{"compound": "Na6OSe2", "space_group": "P-3m1", "method": "DFT-HSE06", "remark": "doubtful", "reciprocal of the direction-averaged inverse hole effective mass [m_0]": 1.313}
{"compound": "MgScHf", "space_group": "P4/nmm", "method": "DFT-HSE06", "computed Eg [eV]": 0.00}